reaction AlI3* → AlI2* + I* on Al-terminated γ-TiAl(110) precovered with 8.8 Cl per nm², simulation cell of 1.37 nm² in the surface plane
functional: rev-vdW-DF2
remark: the layer has a lower arrangement that the search missed; the surface itself rearranges; the layer rearranges into a higher form than its reference, and a lower one may exist; the search may have missed a lower arrangement of the layer; may include a further rebuilding of the surface; the layer is metastable
Al-I distance in the transition state (breaking bond): 4.11 Å
magnitude of the transition state's imaginary frequency (rigid slab): 19 cm-1
net Bader charge on the adsorbate in the transition state: 0.16 e
zero-point correction to the forward barrier: -0.01 eV